Computed values

crystal  symmetry  theory  energy relative to the C2/m ordering with 67% unlike pairs [meV/atom]
Zr2SnPtS8  C2/m  PBE  -0.131